HfN(100)–monolayer SnSe2 interface by r2SCAN+rVV10 with HSE06 band edges (remark: the sheet didn't stay whole; this method failed a lab check: a barrier's change between two contacts, against spectra) -> n-type Schottky barrier 0.0561 eV, p-type Schottky barrier 1.38 eV
monazite-type CaSO4 by r2SCAN+rVV10 -> elastic shear modulus 41 GPa, Young's modulus 106 GPa; vs expt.: CaSO4 (anhydrite, Cmcm): shear modulus = 33.6 GPa, Young's modulus = 79 GPa
IrTe2–monolayer MoSSe (S side down) interface by r2SCAN+rVV10 with HSE06 band edges (remark: this method failed a lab check: a barrier's change between two contacts, against spectra) -> n-type Schottky barrier 0.568 eV, p-type Schottky barrier 1.38 eV
TiAl/GaSb(100) interface by r2SCAN with HSE06 band edges (remark: this method failed a lab check: a barrier's change between two contacts on one III–V crystal; this method failed a lab check: a barrier's change between two nitrides or other such compounds on Si or Ge) -> n-type Schottky barrier 0.279 eV, p-type Schottky barrier 0.258 eV
Im-3m Ta(110) on R-3m Bi2Se3(0001) by r2SCAN+rVV10 -> shortest film–substrate distance 2.53 Å, interfacial dipole energy -0.0482 eV
matlockite-type PbBrF(001) covered by orthorhombic LaYO3(100) by r2SCAN+rVV10 -> work of separation (WoS) 0.563 J/m2, shortest film–substrate distance 2.21 Å, interfacial dipole energy -1.53 eV
cubic ZnTe(111)A covered by hexagonal MnTe(0001), coincidence cell 2 by r2SCAN+rVV10 -> work of separation (WoS) 1.11 J/m2, shortest film–substrate distance 2.58 Å, interfacial dipole energy 0.626 eV
hexagonal La10Si8O3(10-10) covered by tetragonal Sn(100) by r2SCAN+rVV10 -> work of separation (WoS) 1.57 J/m2, shortest film–substrate distance 2.60 Å, ΔΦ (Sn relative to La10Si8O3) 1.71 eV
In0.125Al0.875N/In0.125Al0.75Ga0.125N on In0.125Al0.75Ga0.125N(0001) by HSE06 + SOC -> barrier height for electrons going from In0.125Al0.875N to In0.125Al0.75Ga0.125N -0.174 eV, calculated E_g(In0.125Al0.875N) 4.38 eV, calculated E_g(In0.125Al0.75Ga0.125N) 4.10 eV
interface of In0.5Ga0.5As with In0.4375Al0.1875Ga0.375As0.5Sb0.5, strained to InP (001) by HSE06 + SOC -> barrier height for electrons going from In0.5Ga0.5As to In0.4375Al0.1875Ga0.375As0.5Sb0.5 0.461 eV, barrier height for holes going from In0.5Ga0.5As to In0.4375Al0.1875Ga0.375As0.5Sb0.5 -0.474 eV, calculated E_g(In0.5Ga0.5As) 0.652 eV, calculated E_g(In0.4375Al0.1875Ga0.375As0.5Sb0.5) 0.639 eV
hexagonal MoS2(0001) covered by cubic La(111) by r2SCAN+rVV10 -> shortest film–substrate distance 2.89 Å, interfacial dipole energy -1.44 eV
I4/mcm CuAl2(101) on Pna21 ZnCl2(100), fit 2 by r2SCAN+rVV10 (remark: this method failed a lab check: work of separation) -> work of separation (WoS) 0.800 J/m2